Computed values

Compound, Symmetry, Case, Method, Remark, Result
Ru, #194, magnesium on a ruthenium site at an I1-type (0001) stacking fault, r²SCAN, -, Bader charge of Mg (on the site nearest the fault plane) 1.59 e; distance from Mg to its nearest atom (on the site nearest the fault plane) 2.711 Å; Bader charge of Mg (far from the fault) 1.60 e; distance from Mg to its nearest atom (far from the fault) 2.685 Å; relaxation volume (far from the fault) 2.4 Å³
adsorbed Al(CH2CHCH2)Cl2 on Al/Ni-terminated NiAl(110), -, -, detailed balance with unit sticking on optB88-vdW//rev-vdW-DF2, the same calculation in rev-vdW-DF2 missed its lab check on binding energies, log10 of the desorption rate constant in s⁻¹ (200 °C) -1.5; log10 of the desorption rate constant in s⁻¹ (300 °C) 1.9; log10 of the desorption rate constant in s⁻¹ (400 °C) 4.3
low-density a-InGaZnO4 model with ρ = 4.75 g·cm⁻³, -, "Ga atom (bonded to 4 O; 3.67 Å from the defect) at an O vacancy (charge 0; the missing O was bonded to 2 In and 1 Ga; nearest metals In at 1.5 Å, Ga at 1.9 Å, Zn at 3.0 Å, In at 3.1 Å and Ga at 3.4 Å)", r²SCAN, not checked against measurements; a learned potential made the glass; includes a lasting rearrangement of the glass; with the core hole its sign may differ, initial-state Ga 1s binding-energy shift (relative to its element's mean in the defect-free film) -0.11 eV; initial-state Ga 1s binding-energy shift (relative to the same atom without the defect) -0.48 eV
bare Cu(111), -, "reaction Hf(NEtMe)4 → Hf(NEtMe)3* + NEtMe* (Hf(NEtMe)4 = tetrakis(ethylmethylamido)hafnium) at a full inhibitor layer of pyridine (bound by pyridine → C5H4N* + ½ H2; 4.7 per nm²), 1.48 nm² cell, gas at 10 Pa", transition-state theory on optB88-vdW//r2SCAN+rVV10, "not checked against measurements; a surface atom is drawn up, over an unknown barrier; from a constrained structure, not a true saddle; the final products' energy is unknown; with estimated vibrations", "log10 of the net rate per site in s⁻¹, ignoring competing reactions (150 °C) -35.1; log10 of the net rate per site in s⁻¹, ignoring competing reactions (250 °C) -29.5; log10 of the net rate per site in s⁻¹, ignoring competing reactions (350 °C) -25.7"
gaseous NiCl⁺, -, cation of: nickel monochloride, ωB97M-V//ωB97X-D3(BJ), -, ground-state spin multiplicity 3
hydrogen loss from adsorbed CH3CH2CH2 (CH3CH2CH2* → CH3CH2CH* + H*) on the Ni/Si-terminated NiSi(010) slab with bulk axes b < a < c, -, -, r2SCAN+rVV10//rev-vdW-DF2, not checked against measurements, reaction energy (each species adsorbed separately) -0.17 eV
pristine (110) facet of Mo, -, "ordered monolayer of the phosphonic acid C12H11O3P (R-PO(OH)2 → RPO3H* + ½ H2, R = biphenyl-4-yl), 4.77 molecules per nm², 2 per cell", optB88-vdW on rev-vdW-DF2 geometries, not checked against measurements, "reaction energy per molecule (from the uncoated surface and the gas, negative if favourable) -3.98 eV"
adsorbed CH4 species on the N-terminated (10-11) facet of ε-phase TaN, -, -, rev-vdW-DF2, -, zero-point energy change on adsorption 0.03 eV; net Bader charge on the adsorbate -0.03 e; work function change on adsorption (one adsorbate per 1.12 nm²) -0.40 eV; highest harmonic wavenumber of the adsorbate 3085 cm-1
"Pca21-Hf0.75Zr0.25O2 90° domain wall (head-to-tail, (011) plane)", -, "a twin that exchanges b and c, by the operation (a,c,-b), cations ordered with one Zr in each 12-atom cell", LDA on r2SCAN+rVV10 geometries, not checked against measurements; the cell's two walls differ, wall energy 583.7 mJ/m²; barrier for the whole wall to move one step (with oxygen staying in its cation tetrahedron) 132.0 mJ/m²
amorphous HfO2 with 6.7 OH/nm², -, "reaction O-H* + Hf(NEtMe)4 → O-Hf(NEtMe)3* + HNEtMe (Hf(NEtMe)4 = tetrakis(ethylmethylamido)hafnium) at a full inhibitor layer of aniline (bound by aniline + OH* → C6H6N* + H2O; 4.2 per nm²), less one molecule per cell,, 1.19 nm² cell, gas at 10 Pa", transition-state theory on optB88-vdW//r2SCAN+rVV10, "not checked against measurements; a surface atom is drawn up, over an unknown barrier; an unconfirmed saddle; crowded by its periodic images; one patch of a glass that a learned potential made; with estimated vibrations", log10 of the rate constant of the reaction from the adsorbed state in s⁻¹ (250 °C) 3.5
rutile-structured TiO2 with 2 lanthanum substituted for titanium and 1 missing oxygen atom per 8 formula units, -, "lowest arrangement found, (001) film at 0% biaxial strain, space group P1, the ideal rutile cell's axes a ≤ b, single domain at 0 K and fixed strain", PBEsol, the same calculation in r2SCAN+rVV10 missed its lab check; the rutile cell is partly reconstructed; undoped rutile TiO2 comes out much too soft, mean static permittivity 27.2; static permittivity normal to the film 33.4; static permittivity along a 23.6; static permittivity along b 24.3; static permittivity along c 33.7
acetone adsorbed on bare monoclinic WO3(001), -, "coverage 0.92 per nm², intact", HSE06-D3//r2SCAN+rVV10, -, adsorption energy (negative if bound) -1.19 eV